DFT results

According to rev-vdW-DF2, one adsorbed Ni atom on the bare (101̄0) surface of GaN (no reaction with the surface) (remark: the same calculation in r2SCAN+rVV10 missed its lab check; the program warned about an electronic state) has an energy gain on adsorption of an isolated atom, E(slab) + E(free atom) − E(adatom/slab) of 3.03 eV. At the HSE06 level, Pca2_1 HfO₂:Si with 3.12% Si on the cation sublattice and 3.12% uncompensated O vacancies on the O sublattice (cell and ions relaxed to zero stress, single Hf₃₁SiO₆₂ SQS cell) (remark: not checked against measurements) shows a B_VRH of 204 GPa and a VRH shear modulus of 108 GPa. At the harmonic transition-state theory on r²SCAN+rVV10//rev-vdW-DF2 level, the decomposition of chemisorbed or physisorbed CO₂ to surface-bound CO and O on Al/Ir-terminated IrAl(110) (remark: the same calculation in rev-vdW-DF2 missed its lab check on barriers) shows a log10 of the rate constant of the forward reaction in s⁻¹ at 200 °C of 10.9, a log10 of the rate constant of the forward reaction in s⁻¹ at 300 °C of 11.4, a log10 of the rate constant of the forward reaction in s⁻¹ at 400 °C of 11.8, a log10(k_rev/s⁻¹) at 300 °C, per site at unit coverages of -1.8 and a reactive sticking coefficient at 300 °C (log10) of -0.2. At the optB88-vdW//r²SCAN+rVV10 level, the reaction Ru(EtCp)2 → C14H17Ru* + H* (by C-H scission; Ru(EtCp)2 = bis(ethylcyclopentadienyl)ruthenium) at a full inhibitor layer of aniline (bound by aniline → C6H6N* + ½ H2; 3.4 per nm²), less one molecule per cell, on bare WC(0001), ending in W (in-plane cell area 0.88 nm²) (remark: not checked against measurements; crowded by its periodic images) shows a reaction barrier from the adsorbed state of 0.80 eV. According to HSE06 ΔSCF on r²SCAN+rVV10 geometries, a C atom (bonded to 2 H, C and Ru; one of 2 alike) of intact adsorbed tricarbonyl(2,3-dimethylbutadiene)ruthenium on hydroxylated monoclinic HfO2(-111), with 2.3 terminal OH and 2.3 bridging OH per nm² (coverage 0.76 per nm²) (remark: its lab check passed, but had no case like this) has a C 1s BE (vs. E_vac of the adsorbate-free surface, one-point calibration to experiment) of 289.81 eV. At the CCSD(T)//ωB97X-D3(BJ) level, the gas-phase ion-pair formation e⁻ + Zn(OAc) → Zn⁺ + OAc⁻ + e⁻ (remark: not checked against measurements) shows a 0 K thermochemical threshold energy of 8.37 eV. At the r²SCAN on r²SCAN+rVV10 geometries level, a Pca2_1 HfO₂ (001) slab in vacuum (6 cation layers) (polar axis c, 1×2 cell, with 2 × (OH⁻ added on the positive face and H⁺ added on the negative face), doped with 1 Nb for Hf and 1 N for O per 52 Å² cell, dopants in the outermost cation layer at the polarization's negative face) (remark: not checked against measurements) shows a solution energy (taking up monoclinic NbON and giving off monoclinic HfO2) of -0.671 eV per Nb. According to r²SCAN+rVV10 with HSE06 band edges + a hydrogenic model with r²SCAN's band mass, interstitial Zn in zinc-blende InSb in F-43m (remark: an unsure finite-size correction; a lower state may be missing; spin-orbit coupling matters here, and is left out; this method missed its lab check) has an ε(2+/+) − Ev of 0.35 eV, an Ec − ε(2+/+) of 0.01 eV, an ε(+/0) − Ev of 0.36 eV and an Ec − ε(+/0) of 0.00 eV.